Relaxed structures from a DFT study of MoF5 adsorbed on Si-terminated tetragonal MoSi2(112) precovered with 6.5 CH3 per nm²

They can include metastable forms and reference structures, such as a clean host or a free molecule. Learned potentials proposed many of the starting structures, and made any amorphous part.

A slab (C8F5H24Mo25Si60, net moment 1.6 μB), relaxed in rev-vdW-DF2 with the first 48 atoms held:
122
Lattice="12.8556 0 0 -3.222 9.6417 0 0 0 27.5" pbc="T T F"
Si 3.178 3.18 6
Si 9.606 3.18 6
Si -0.039 6.394 6
Si 6.389 6.394 6
Si 3.172 9.608 6
Si 9.6 9.608 6
Si 5.609 2.397 6.673
Si 12.036 2.397 6.673
Si 2.392 5.611 6.673
Si 8.82 5.611 6.673
Si -0.825 8.825 6.673
Si 5.603 8.825 6.673
Mo 1.581 1.583 7.321
Mo 8.009 1.583 7.321
Mo 4.793 4.797 7.321
Mo 11.22 4.797 7.321
Mo 1.576 8.011 7.321
Mo 8.004 8.011 7.321
Si 3.982 0.769 7.968
Si 10.41 0.769 7.968
Si 0.765 3.983 7.968
Si 7.193 3.983 7.968
Si 3.977 7.197 7.968
Si 10.404 7.197 7.968
Si 3.196 3.199 8.641
Si 9.624 3.199 8.641
Si -0.02 6.413 8.641
Si 6.407 6.413 8.641
Si 3.191 9.627 8.641
Si 9.619 9.627 8.641
Mo 5.597 2.385 9.289
Mo 12.024 2.385 9.289
Mo 2.38 5.599 9.289
Mo 8.808 5.599 9.289
Mo -0.836 8.813 9.289
Mo 5.591 8.813 9.289
Si 1.57 1.571 9.937
Si 7.997 1.571 9.937
Si 4.781 4.785 9.937
Si 11.209 4.785 9.937
Si 1.564 7.999 9.937
Si 7.992 7.999 9.937
Si 4 0.787 10.609
Si 10.428 0.787 10.609
Si 0.784 4.001 10.609
Si 7.212 4.001 10.609
Si 3.995 7.215 10.609
Si 10.423 7.215 10.609
Mo -0.041 6.407 11.208
Mo 6.39 6.424 11.244
Mo 9.605 9.619 11.21
Mo 3.204 3.214 11.344
Mo 9.642 3.191 11.293
Mo 3.204 9.597 11.261
Si 5.6 2.418 11.93
Si 2.405 5.586 11.874
Si 8.806 5.641 11.9
Si -0.857 8.8 11.918
Si 5.595 8.838 11.852
Si 12.043 2.354 12.003
Si 1.632 1.538 12.519
Si -1.575 4.839 12.643
Si 4.818 4.846 12.613
Si 1.496 8.047 12.637
Si 8.085 8.052 12.588
Si 7.996 1.536 12.747
Mo 4.013 0.783 13.11
Mo 0.814 3.987 13.127
Mo 7.221 4.033 13.088
Mo 10.437 0.732 13.171
Mo 3.999 7.257 13.232
Mo 10.421 7.255 13.168
Si 9.499 3.326 13.789
Si 3.099 9.547 13.836
Si 3.057 3 14.022
Si 6.268 6.128 14.109
Si 1.847 6.12 14.206
Si 6.039 8.511 14.283
Si 6.189 2.174 14.549
Si -0.559 6.02 14.487
Si -0.77 8.831 14.493
Si 9.389 9.373 14.453
Si 8.759 5.739 14.557
Si 0.438 2.088 14.69
H 10.424 1.212 15.183
C 10.103 2.301 15.267
F 5.619 5.92 15.733
H 10.934 2.81 15.77
C 3.604 3.53 15.779
H 4.601 3.982 15.818
Mo 3.923 7.428 15.948
H 9.241 2.252 15.951
F 2.129 6.276 15.967
F 5.65 8.627 16.062
H 2.897 4.231 16.236
H 8.172 8.095 16.239
C -0.805 5.597 16.332
C 8.842 8.965 16.256
C 6.426 2.13 16.442
H 3.62 2.611 16.384
H -1.392 4.672 16.419
C -0.411 8.923 16.365
C 8.691 5.513 16.462
H 3.038 0.326 16.625
C 0.601 2.247 16.591
H 0.506 8.348 16.566
F 2.768 8.811 16.553
H 11.512 0.149 16.728
H 7.345 1.569 16.675
H 9.056 4.511 16.734
H 6.511 3.152 16.84
H 0.156 5.444 16.839
H 7.655 5.6 16.822
H 5.602 1.606 16.943
H 0.943 3.255 16.855
H -1.351 6.391 16.857
H 9.69 8.715 16.908
H 1.308 1.508 16.995
H 9.307 6.253 16.986
H -1.213 8.551 17.015
H -0.366 2.066 17.083
F 4.154 6.539 17.616

A slab (C8F5H24Mo25Si60, net moment 1.8 μB), relaxed in rev-vdW-DF2 with the first 48 atoms held:
122
Lattice="12.8556 0 0 -3.222 9.6417 0 0 0 27.5" pbc="T T F"
Si 3.178 3.18 6
Si 9.606 3.18 6
Si -0.039 6.394 6
Si 6.389 6.394 6
Si 3.172 9.608 6
Si 9.6 9.608 6
Si 5.609 2.397 6.673
Si 12.036 2.397 6.673
Si 2.392 5.611 6.673
Si 8.82 5.611 6.673
Si -0.825 8.825 6.673
Si 5.603 8.825 6.673
Mo 1.581 1.583 7.321
Mo 8.009 1.583 7.321
Mo 4.793 4.797 7.321
Mo 11.22 4.797 7.321
Mo 1.576 8.011 7.321
Mo 8.004 8.011 7.321
Si 3.982 0.769 7.968
Si 10.41 0.769 7.968
Si 0.765 3.983 7.968
Si 7.193 3.983 7.968
Si 3.977 7.197 7.968
Si 10.404 7.197 7.968
Si 3.196 3.199 8.641
Si 9.624 3.199 8.641
Si -0.02 6.413 8.641
Si 6.407 6.413 8.641
Si 3.191 9.627 8.641
Si 9.619 9.627 8.641
Mo 5.597 2.385 9.289
Mo 12.024 2.385 9.289
Mo 2.38 5.599 9.289
Mo 8.808 5.599 9.289
Mo -0.836 8.813 9.289
Mo 5.591 8.813 9.289
Si 1.57 1.571 9.937
Si 7.997 1.571 9.937
Si 4.781 4.785 9.937
Si 11.209 4.785 9.937
Si 1.564 7.999 9.937
Si 7.992 7.999 9.937
Si 4 0.787 10.609
Si 10.428 0.787 10.609
Si 0.784 4.001 10.609
Si 7.212 4.001 10.609
Si 3.995 7.215 10.609
Si 10.423 7.215 10.609
Mo 3.167 9.635 11.217
Mo 9.607 9.629 11.249
Mo 3.201 3.178 11.311
Mo 9.643 3.169 11.261
Mo 0.005 6.419 11.284
Mo 6.403 6.436 11.354
Si 12.025 2.402 11.841
Si 8.8 5.615 11.914
Si -0.835 8.823 11.892
Si 5.618 8.811 11.888
Si 5.576 2.367 11.975
Si 2.384 5.615 12.008
Si 8.026 1.621 12.516
Si 1.624 1.554 12.582
Si 4.86 4.757 12.566
Si 1.623 8.046 12.573
Si 8.016 8.047 12.614
Si 11.159 4.741 12.755
Mo 0.745 3.957 13.131
Mo 7.252 3.986 13.112
Mo 10.415 7.218 13.083
Mo 4.014 7.279 13.14
Mo 10.44 0.827 13.231
Mo 4.01 0.724 13.28
Si -0.181 6.421 13.764
Si 9.569 3.122 13.861
Si 3.062 3.371 13.896
Si 6.287 6.212 14.044
Si 9.479 9.34 14.077
Si -0.355 2.073 14.28
Si 5.059 9.411 14.252
Si 6.36 1.804 14.414
Si 9.326 5.384 14.544
Si -0.936 8.791 14.522
Si 2.62 8.978 14.576
Si 3.822 5.486 14.748
H 0.919 4.399 15.141
C 0.553 5.48 15.237
H 3.77 1.095 15.284
C 3.296 2.128 15.343
H 1.418 6.025 15.638
F 8.871 9.106 15.72
H 2.296 1.934 15.761
C 6.788 6.769 15.811
H 7.739 7.308 15.858
Mo 10.449 0.983 16.001
H -0.244 5.426 15.995
F 5.384 9.514 16.008
F -0.637 2.154 16.069
H 3.923 2.63 16.088
C 6.388 2.275 16.268
H 6.015 7.403 16.256
H 6.205 3.355 16.361
C 9.587 5.377 16.434
H 6.881 5.856 16.418
C -0.969 8.675 16.432
C 2.425 8.676 16.45
H 7.403 2.088 16.643
H 10.56 4.909 16.65
C 3.946 5.287 16.642
H 2.033 7.664 16.623
F 9.43 2.431 16.691
H 9.588 6.406 16.818
H -0.308 7.862 16.769
H -1.992 8.444 16.76
H 5.678 1.723 16.897
H 4.798 4.662 16.945
H 1.735 9.385 16.926
H -0.65 9.599 16.934
H 3.029 4.814 17.029
H 8.825 4.788 16.959
H 3.401 8.749 16.951
H 4.064 6.272 17.115
F 10.669 0.041 17.643

A slab (C8F5H24Mo25Si60), relaxed in rev-vdW-DF2 with the first 48 atoms held:
122
Lattice="12.8556 0 0 -3.222 9.6417 0 0 0 27.5" pbc="T T F"
Si 3.178 3.18 6
Si 9.606 3.18 6
Si -0.039 6.394 6
Si 6.389 6.394 6
Si 3.172 9.608 6
Si 9.6 9.608 6
Si 5.609 2.397 6.673
Si 12.036 2.397 6.673
Si 2.392 5.611 6.673
Si 8.82 5.611 6.673
Si -0.825 8.825 6.673
Si 5.603 8.825 6.673
Mo 1.581 1.583 7.321
Mo 8.009 1.583 7.321
Mo 4.793 4.797 7.321
Mo 11.22 4.797 7.321
Mo 1.576 8.011 7.321
Mo 8.004 8.011 7.321
Si 3.982 0.769 7.968
Si 10.41 0.769 7.968
Si 0.765 3.983 7.968
Si 7.193 3.983 7.968
Si 3.977 7.197 7.968
Si 10.404 7.197 7.968
Si 3.196 3.199 8.641
Si 9.624 3.199 8.641
Si -0.02 6.413 8.641
Si 6.407 6.413 8.641
Si 3.191 9.627 8.641
Si 9.619 9.627 8.641
Mo 5.597 2.385 9.289
Mo 12.024 2.385 9.289
Mo 2.38 5.599 9.289
Mo 8.808 5.599 9.289
Mo -0.836 8.813 9.289
Mo 5.591 8.813 9.289
Si 1.57 1.571 9.937
Si 7.997 1.571 9.937
Si 4.781 4.785 9.937
Si 11.209 4.785 9.937
Si 1.564 7.999 9.937
Si 7.992 7.999 9.937
Si 4 0.787 10.609
Si 10.428 0.787 10.609
Si 0.784 4.001 10.609
Si 7.212 4.001 10.609
Si 3.995 7.215 10.609
Si 10.423 7.215 10.609
Mo -0.043 6.408 11.199
Mo 6.402 6.396 11.23
Mo 3.199 9.633 11.228
Mo 9.616 3.178 11.287
Mo 9.603 9.614 11.282
Mo 3.211 3.211 11.35
Si 5.628 8.807 11.823
Si 5.603 2.413 11.91
Si 2.385 5.61 11.897
Si -0.821 8.797 11.902
Si 12.03 2.395 12.018
Si 8.826 5.641 11.955
Si 1.635 1.563 12.533
Si 4.799 4.845 12.632
Si 7.997 1.559 12.714
Si -1.58 4.859 12.706
Si 1.517 7.989 12.686
Si 7.998 7.975 12.661
Mo 4.025 0.78 13.115
Mo 0.846 4.043 13.128
Mo 7.231 4.021 13.148
Mo 3.974 7.257 13.073
Mo 10.418 0.693 13.195
Mo -2.377 7.312 13.167
Si 9.62 3.373 13.793
Si 3.108 9.541 13.761
Si 12.834 0.044 13.956
Si 3.108 3.022 14.038
Si 6.199 6.335 13.964
Si 5.53 8.823 14.32
Si -0.338 6.115 14.404
Si 2.088 6.119 14.438
Si 6.133 2.178 14.531
Si -0.561 8.721 14.499
Si 0.613 2.266 14.756
H 10.637 1.201 15.133
Si 8.206 5.152 15.065
F 9.396 6.533 15.123
C 10.196 2.252 15.232
Mo 7.607 7.906 15.408
H 10.992 2.774 15.786
C 3.688 3.606 15.786
H 4.571 4.261 15.788
F 5.943 6.377 15.778
F 9.235 9.168 15.75
H 9.33 2.11 15.893
H -1.564 4.791 16.099
F 5.749 8.998 16.057
C -0.889 5.654 16.185
H 2.864 4.127 16.285
C 2.464 6.535 16.275
C 6.31 1.858 16.412
H 3.911 2.704 16.372
H 2.276 7.617 16.381
C -0.477 8.895 16.405
H 3.533 6.372 16.468
H 3.142 0.251 16.642
H 7.299 1.412 16.606
H 5.555 1.13 16.75
C 0.728 2.171 16.654
H -1.434 6.457 16.697
H -0.035 5.354 16.806
H 0.213 8.154 16.832
C 8.318 4.742 16.897
H -1.462 8.771 16.876
H 1.65 1.677 16.986
H 6.215 2.776 17.005
H 8.522 3.673 17.039
H 1.87 5.999 17.029
H -0.118 1.598 17.059
H 0.711 3.192 17.063
F 7.804 7.588 17.279
H 7.358 4.983 17.374
H 9.098 5.332 17.393

A slab (C8F5H24Mo25Si60, net moment 1.5 μB), relaxed in rev-vdW-DF2 with the first 48 atoms held:
122
Lattice="12.8556 0 0 -3.222 9.6417 0 0 0 27.5" pbc="T T F"
Si 3.178 3.18 6
Si 9.606 3.18 6
Si -0.039 6.394 6
Si 6.389 6.394 6
Si 3.172 9.608 6
Si 9.6 9.608 6
Si 5.609 2.397 6.673
Si 12.036 2.397 6.673
Si 2.392 5.611 6.673
Si 8.82 5.611 6.673
Si -0.825 8.825 6.673
Si 5.603 8.825 6.673
Mo 1.581 1.583 7.321
Mo 8.009 1.583 7.321
Mo 4.793 4.797 7.321
Mo 11.22 4.797 7.321
Mo 1.576 8.011 7.321
Mo 8.004 8.011 7.321
Si 3.982 0.769 7.968
Si 10.41 0.769 7.968
Si 0.765 3.983 7.968
Si 7.193 3.983 7.968
Si 3.977 7.197 7.968
Si 10.404 7.197 7.968
Si 3.196 3.199 8.641
Si 9.624 3.199 8.641
Si -0.02 6.413 8.641
Si 6.407 6.413 8.641
Si 3.191 9.627 8.641
Si 9.619 9.627 8.641
Mo 5.597 2.385 9.289
Mo 12.024 2.385 9.289
Mo 2.38 5.599 9.289
Mo 8.808 5.599 9.289
Mo -0.836 8.813 9.289
Mo 5.591 8.813 9.289
Si 1.57 1.571 9.937
Si 7.997 1.571 9.937
Si 4.781 4.785 9.937
Si 11.209 4.785 9.937
Si 1.564 7.999 9.937
Si 7.992 7.999 9.937
Si 4 0.787 10.609
Si 10.428 0.787 10.609
Si 0.784 4.001 10.609
Si 7.212 4.001 10.609
Si 3.995 7.215 10.609
Si 10.423 7.215 10.609
Mo -0.041 6.407 11.208
Mo 6.39 6.424 11.243
Mo 9.605 9.619 11.21
Mo 3.204 3.214 11.344
Mo 9.642 3.192 11.293
Mo 3.204 9.597 11.261
Si 5.601 2.418 11.93
Si 2.405 5.585 11.874
Si 8.805 5.642 11.9
Si -0.857 8.8 11.918
Si 5.595 8.838 11.853
Si 12.043 2.354 12.003
Si 1.632 1.538 12.518
Si -1.576 4.838 12.641
Si 4.818 4.846 12.612
Si 1.495 8.048 12.638
Si 8.085 8.052 12.588
Si 7.995 1.536 12.748
Mo 4.013 0.783 13.11
Mo 0.814 3.986 13.127
Mo 7.22 4.033 13.088
Mo 10.437 0.732 13.171
Mo 3.999 7.257 13.232
Mo 10.421 7.255 13.169
Si 9.499 3.327 13.789
Si 3.098 9.547 13.837
Si 3.059 3.002 14.02
Si 6.266 6.127 14.11
Si 1.843 6.122 14.203
Si 6.04 8.511 14.284
Si 6.188 2.174 14.55
Si -0.564 6.016 14.487
Si -0.776 8.838 14.493
Si 9.388 9.373 14.454
Si 8.757 5.742 14.557
Si 0.441 2.088 14.691
H 10.426 1.213 15.182
C 10.106 2.303 15.267
F 5.617 5.92 15.733
H 10.939 2.812 15.767
C 3.605 3.536 15.777
H 4.606 3.978 15.817
Mo 3.92 7.429 15.946
H 9.246 2.254 15.954
F 2.123 6.284 15.965
F 5.65 8.624 16.062
H 2.905 4.245 16.229
H 8.171 8.096 16.241
C -0.803 5.587 16.332
C 8.842 8.966 16.257
C 6.426 2.132 16.442
H 3.611 2.619 16.386
H -1.428 4.687 16.417
C -0.411 8.924 16.365
C 8.687 5.525 16.463
H 3.053 0.324 16.625
C 0.606 2.241 16.593
H 0.498 8.337 16.563
F 2.768 8.814 16.551
H 11.512 0.15 16.728
H 7.344 1.57 16.675
H 8.993 4.504 16.736
H 6.513 3.155 16.838
H 0.158 5.388 16.823
H 7.66 5.672 16.83
H 5.601 1.611 16.945
H 0.967 3.243 16.858
H -1.306 6.397 16.872
H 9.69 8.715 16.909
H 1.298 1.489 16.998
H 9.349 6.23 16.98
H -1.217 8.563 17.017
H -0.365 2.08 17.083
F 4.151 6.541 17.615

A slab (C8F5H24Mo25Si60), relaxed in rev-vdW-DF2 with the first 48 atoms held:
122
Lattice="12.8556 0 0 -3.222 9.6417 0 0 0 27.5" pbc="T T F"
Si 3.178 3.18 6
Si 9.606 3.18 6
Si -0.039 6.394 6
Si 6.389 6.394 6
Si 3.172 9.608 6
Si 9.6 9.608 6
Si 5.609 2.397 6.673
Si 12.036 2.397 6.673
Si 2.392 5.611 6.673
Si 8.82 5.611 6.673
Si -0.825 8.825 6.673
Si 5.603 8.825 6.673
Mo 1.581 1.583 7.321
Mo 8.009 1.583 7.321
Mo 4.793 4.797 7.321
Mo 11.22 4.797 7.321
Mo 1.576 8.011 7.321
Mo 8.004 8.011 7.321
Si 3.982 0.769 7.968
Si 10.41 0.769 7.968
Si 0.765 3.983 7.968
Si 7.193 3.983 7.968
Si 3.977 7.197 7.968
Si 10.404 7.197 7.968
Si 3.196 3.199 8.641
Si 9.624 3.199 8.641
Si -0.02 6.413 8.641
Si 6.407 6.413 8.641
Si 3.191 9.627 8.641
Si 9.619 9.627 8.641
Mo 5.597 2.385 9.289
Mo 12.024 2.385 9.289
Mo 2.38 5.599 9.289
Mo 8.808 5.599 9.289
Mo -0.836 8.813 9.289
Mo 5.591 8.813 9.289
Si 1.57 1.571 9.937
Si 7.997 1.571 9.937
Si 4.781 4.785 9.937
Si 11.209 4.785 9.937
Si 1.564 7.999 9.937
Si 7.992 7.999 9.937
Si 4 0.787 10.609
Si 10.428 0.787 10.609
Si 0.784 4.001 10.609
Si 7.212 4.001 10.609
Si 3.995 7.215 10.609
Si 10.423 7.215 10.609
Mo 3.205 3.214 11.234
Mo 9.602 3.195 11.207
Mo -0.018 6.391 11.226
Mo 9.611 9.618 11.222
Mo 6.392 6.42 11.291
Mo 3.183 9.605 11.279
Si -0.817 8.795 11.835
Si 5.619 2.42 11.879
Si 12.008 2.386 11.886
Si 2.402 5.614 11.926
Si 5.589 8.847 11.9
Si 8.825 5.588 11.966
Si -1.578 4.752 12.57
Si 1.528 8.008 12.632
Si 1.524 1.555 12.703
Si 8.059 1.673 12.695
Si 8.085 8.085 12.746
Si 4.75 4.792 12.788
Mo 4.021 0.762 13.118
Mo 10.463 0.854 13.142
Mo 0.811 3.977 13.08
Mo -2.367 7.209 13.108
Mo 7.194 4.011 13.203
Mo 3.935 7.313 13.325
Si 3.149 3.097 13.758
Si 6.324 6.614 13.766
Si 6.434 0.125 13.932
Si -0.101 6.309 13.948
Si -1.034 9.088 14.284
Si 9.403 2.879 14.448
Si 9.365 9.395 14.418
Si -0.675 2.392 14.479
Si 5.543 2.449 14.494
Si 5.681 9.06 14.533
Si 9.837 5.247 14.573
Si 2.21 5.371 14.66
H 7.081 4.456 15.21
C 6.753 5.552 15.278
Mo 1.614 7.85 15.32
F 3.624 7.164 15.474
F -0.02 6.385 15.748
H 5.81 5.501 15.846
F 2.836 9.473 15.757
H 7.518 6.043 15.891
F -0.399 8.866 15.876
H 8.177 1.647 16.233
C 8.867 2.501 16.252
H 8.56 7.992 16.327
C 9.123 8.935 16.265
C 5.339 2.536 16.389
C -0.397 2.598 16.36
C 5.726 8.81 16.43
H 2.595 3.723 16.516
C 2.555 4.82 16.46
C 10.031 5.477 16.47
H 0.579 2.139 16.593
H -0.308 3.672 16.578
H 4.514 1.87 16.68
H 8.345 3.344 16.724
H 5.1 3.556 16.718
H 10.462 6.465 16.671
H 6.016 7.779 16.678
H 11.793 0.059 16.82
H -2.76 8.782 16.757
H 6.246 2.203 16.909
H 9.716 2.227 16.893
H 10.709 4.71 16.87
H 3.488 5.243 16.854
H 4.741 8.991 16.876
H 6.461 9.492 16.871
H 11.703 2.151 17.018
H 9.081 5.385 17.015
H 1.736 5.184 17.097
F 1.615 7.717 17.216

A slab (C8F5H24Mo25Si60, net moment 1.4 μB), relaxed in rev-vdW-DF2 with the first 48 atoms held:
122
Lattice="12.8556 0 0 -3.222 9.6417 0 0 0 27.5" pbc="T T F"
Si 3.178 3.18 6
Si 9.606 3.18 6
Si -0.039 6.394 6
Si 6.389 6.394 6
Si 3.172 9.608 6
Si 9.6 9.608 6
Si 5.609 2.397 6.673
Si 12.036 2.397 6.673
Si 2.392 5.611 6.673
Si 8.82 5.611 6.673
Si -0.825 8.825 6.673
Si 5.603 8.825 6.673
Mo 1.581 1.583 7.321
Mo 8.009 1.583 7.321
Mo 4.793 4.797 7.321
Mo 11.22 4.797 7.321
Mo 1.576 8.011 7.321
Mo 8.004 8.011 7.321
Si 3.982 0.769 7.968
Si 10.41 0.769 7.968
Si 0.765 3.983 7.968
Si 7.193 3.983 7.968
Si 3.977 7.197 7.968
Si 10.404 7.197 7.968
Si 3.196 3.199 8.641
Si 9.624 3.199 8.641
Si -0.02 6.413 8.641
Si 6.407 6.413 8.641
Si 3.191 9.627 8.641
Si 9.619 9.627 8.641
Mo 5.597 2.385 9.289
Mo 12.024 2.385 9.289
Mo 2.38 5.599 9.289
Mo 8.808 5.599 9.289
Mo -0.836 8.813 9.289
Mo 5.591 8.813 9.289
Si 1.57 1.571 9.937
Si 7.997 1.571 9.937
Si 4.781 4.785 9.937
Si 11.209 4.785 9.937
Si 1.564 7.999 9.937
Si 7.992 7.999 9.937
Si 4 0.787 10.609
Si 10.428 0.787 10.609
Si 0.784 4.001 10.609
Si 7.212 4.001 10.609
Si 3.995 7.215 10.609
Si 10.423 7.215 10.609
Mo 3.188 3.192 11.227
Mo 9.63 3.2 11.235
Mo -0.022 6.417 11.234
Mo 6.422 6.427 11.242
Mo 3.192 9.628 11.232
Mo 9.611 9.621 11.215
Si 5.586 2.44 11.867
Si 12.059 2.374 11.895
Si 2.428 5.593 11.869
Si 8.823 5.625 11.88
Si -0.849 8.85 11.896
Si 5.619 8.825 11.878
Si 8.053 8.06 12.716
Si 1.61 1.616 12.754
Si 7.991 1.567 12.759
Si 11.212 4.777 12.784
Si 1.558 8.008 12.756
Mo 4.022 0.812 13.124
Mo 10.436 0.808 13.13
Mo 0.808 4.024 13.124
Mo 7.227 4.005 13.114
Si 4.672 4.676 13.063
Mo -2.415 7.23 13.126
Mo 4.003 7.227 13.114
Si 9.603 3.14 13.803
Si -0.082 6.401 13.799
Si 6.384 6.382 13.795
Si 3.154 9.582 13.794
Si 3.065 3.074 14.267
Si 9.382 9.392 14.401
Si -0.658 2.312 14.472
Si 5.734 2.362 14.464
Si 8.958 5.54 14.5
Si 2.328 5.753 14.462
Si 5.557 8.936 14.502
Si -0.915 8.988 14.473
H 8.117 8.084 16.073
C 2.845 2.857 16.163
C 8.867 8.881 16.17
C 6.016 2.361 16.345
C 2.337 6.039 16.343
C -0.842 2.63 16.354
H 1.807 3.069 16.448
C 9.081 5.341 16.391
C -0.593 8.808 16.355
C 5.363 9.035 16.393
H 3.1 1.832 16.46
H 7.098 2.241 16.513
H -0.76 3.713 16.537
H 2.154 7.113 16.509
H 0.491 8.877 16.534
H 11.63 0.062 16.734
H 8.526 0.454 16.687
H 11.04 2.278 16.725
H 3.49 3.538 16.734
H 8.516 4.458 16.724
H 10.143 5.2 16.651
H -0.956 7.841 16.731
H 4.444 8.525 16.718
H 5.71 3.324 16.776
H 3.319 5.789 16.766
H 9.701 8.481 16.76
H 5.48 1.554 16.863
H -0.049 2.128 16.927
H 1.566 5.46 16.869
F 5.873 5.85 16.897
H 8.716 6.224 16.93
H 6.222 8.592 16.915
H -1.083 9.611 16.926
F 7.3 7.241 18.662
F 4.541 4.56 18.76
Mo 5.923 5.9 18.762
F 7.074 4.75 19.615
F 4.808 7.081 19.621

A slab (C8H24Mo24Si60), relaxed in rev-vdW-DF2 with the first 48 atoms held:
116
Lattice="12.8556 0 0 -3.222 9.6417 0 0 0 27.5" pbc="T T F"
Si 3.178 3.18 6
Si 9.606 3.18 6
Si -0.039 6.394 6
Si 6.389 6.394 6
Si 3.172 9.608 6
Si 9.6 9.608 6
Si 5.609 2.397 6.673
Si 12.036 2.397 6.673
Si 2.392 5.611 6.673
Si 8.82 5.611 6.673
Si -0.825 8.825 6.673
Si 5.603 8.825 6.673
Mo 1.581 1.583 7.321
Mo 8.009 1.583 7.321
Mo 4.793 4.797 7.321
Mo 11.22 4.797 7.321
Mo 1.576 8.011 7.321
Mo 8.004 8.011 7.321
Si 3.982 0.769 7.968
Si 10.41 0.769 7.968
Si 0.765 3.983 7.968
Si 7.193 3.983 7.968
Si 3.977 7.197 7.968
Si 10.404 7.197 7.968
Si 3.196 3.199 8.641
Si 9.624 3.199 8.641
Si -0.02 6.413 8.641
Si 6.407 6.413 8.641
Si 3.191 9.627 8.641
Si 9.619 9.627 8.641
Mo 5.597 2.385 9.289
Mo 12.024 2.385 9.289
Mo 2.38 5.599 9.289
Mo 8.808 5.599 9.289
Mo -0.836 8.813 9.289
Mo 5.591 8.813 9.289
Si 1.57 1.571 9.937
Si 7.997 1.571 9.937
Si 4.781 4.785 9.937
Si 11.209 4.785 9.937
Si 1.564 7.999 9.937
Si 7.992 7.999 9.937
Si 4 0.787 10.609
Si 10.428 0.787 10.609
Si 0.784 4.001 10.609
Si 7.212 4.001 10.609
Si 3.995 7.215 10.609
Si 10.423 7.215 10.609
Mo 9.636 3.187 11.237
Mo 3.197 3.18 11.315
Mo -0.003 6.415 11.296
Mo 3.17 9.64 11.263
Mo 9.616 9.629 11.262
Mo 6.405 6.432 11.355
Si 12.034 2.4 11.851
Si 8.799 5.618 11.893
Si -0.822 8.825 11.887
Si 5.654 8.771 11.855
Si 5.564 2.373 11.97
Si 2.372 5.601 11.986
Si 8.021 1.693 12.475
Si 4.852 4.761 12.537
Si 1.601 8.032 12.582
Si 8.02 8.04 12.635
Si 1.591 1.565 12.652
Si 11.157 4.768 12.731
Mo 7.246 4.008 13.119
Mo 10.402 7.205 13.093
Mo 3.993 7.252 13.116
Mo 10.424 0.823 13.169
Mo 0.727 3.957 13.178
Mo 4.023 0.724 13.295
Si 9.595 3.131 13.816
Si -0.203 6.449 13.789
Si 9.587 9.517 13.837
Si 3.071 3.36 13.912
Si 6.317 6.275 14.036
Si 4.938 9.492 14.032
Si -0.709 2.237 14.327
Si 6.387 1.808 14.409
Si 9.232 5.383 14.514
Si -0.989 8.835 14.53
Si 2.598 8.926 14.591
Si 3.932 5.461 14.745
H 0.98 4.469 15.181
H 3.782 1.077 15.309
C 0.591 5.539 15.259
C 3.364 2.133 15.373
H 1.463 6.108 15.612
C 6.859 7.15 15.685
H 7.875 7.567 15.657
H 2.372 1.985 15.827
H 6.161 7.963 15.932
H -0.184 5.495 16.039
H 4.038 2.628 16.084
C 6.614 2.202 16.281
H 6.452 3.277 16.447
C 9.443 5.244 16.415
C -1.053 8.699 16.442
H 7.674 1.99 16.505
H 6.813 6.387 16.48
C 2.479 8.647 16.48
H 10.438 4.818 16.623
C 4.109 5.285 16.641
H 2.138 7.626 16.703
H -2.069 8.39 16.731
H -0.348 7.932 16.796
H 4.933 4.615 16.925
H 8.689 4.575 16.858
H 9.38 6.228 16.901
H 3.478 8.768 16.929
H 2.406 0 16.957
H 5.991 1.624 16.978
H 1.787 9.348 16.97
H 3.178 4.873 17.066
H 4.296 6.271 17.088
